We ran rVV10 on InSiTe3 (R-3) (remark: doubtful) and found that its hole eff. mass (directional harmonic avg.) is 0.452 m0. We ran vdW-DF3-opt1 on KLi4CuO2Se (P4/mmm) and found that its hole eff. mass (directional harmonic avg.) is 0.604 m0. When MgCd2STe2 (C2) is calculated with LDA (remark: doubtful: the gap is so narrow that the bands may be inverted), the hole eff. mass (directional harmonic avg.) is 0.304 m0. We ran WC on Ag2AcScSe4 (P2/m) (remark: doubtful) and found that its hole eff. mass (directional harmonic avg.) is 0.302 m0. We ran LMBJ on Sr2SCl2 (R-3m) (remark: doubtful) and found that its hole eff. mass (directional harmonic avg.) is 1.847 m0. We ran r²SCAN on K2HfCl2I4 (C2/m) and found that its hole eff. mass (directional harmonic avg.) is 0.996 m0. We ran mBEEF on K2HgSe (Fm-3m) and found that its hole eff. mass (directional harmonic avg.) is 0.707 m0. We ran r²SCAN on HfPdGe (F-43m) and found that its hole eff. mass (directional harmonic avg.) is 0.400 m0.